Calculated properties

| Crystal | System | Theory | Remark | ΔEB(Ti 2p3/2) relative to the substrate line [eV] |
|---|---|---|---|---|
| clean TiN(100) | surface Ti atom (bonded to 5 N, and to Cl of the adsorbate; level with the adsorbate-free surface's top heavy atom; one of 2 alike) beside the adsorbed product of the step MoO2Cl2 → MoO2Cl* + Cl*, adsorption density 0.86 nm⁻² | PBEsol ΔSCF on r2SCAN+rVV10 geometries | its lab check passed, but had no case like this; the product may have lower forms | 0.24 |